hydroxylated α-cristobalite SiO<sub>2</sub>(101) (single silanols, 4.9 OH/nm²), band of the antisymmetric Si-O stretch of O bonded to C and Si (mixed with the O-C stretch of CH3 bonded to O; 2 modes per cell) at the reacting site after the step O-H* + Si(nPr)(OMe)3 → O-Si(OMe)3* + C3H8, cell covering 1.6 square nanometres / rev-vdW-DF2 (remark: such values missed their lab check in r2SCAN+rVV10; the product may have lower forms) / intensity-weighted band center in the harmonic approximation 817 cm^-1
Ru(0001) with hcp-site O at one-quarter-monolayer coverage in a (2×2) arrangement, band of the Pt-C stretch of CH3 bonded to Pt (one mode per cell) at the reacting site after the step Pt(MeCp)Me3 → Pt(MeCp)Me2* + Me*, cell covering 1.0 square nanometres / r2SCAN+rVV10 (remark: such values missed their lab check in r2SCAN+rVV10; the product may have lower forms) / harmonic frequency ω 534 cm^-1 / harmonic freq. (deuterated, H → D) 491 cm^-1